At the DFT (r2SCAN) level, Ga4AlP2N2Sb (Imm2, No. 44) (remark: doubtful: the cell and its end members may not have kept one structure) shows an energy of mixing from Ga4AlP4Sb and Ga4AlN4Sb in the Imm2 structure of 72.21 meV/atom.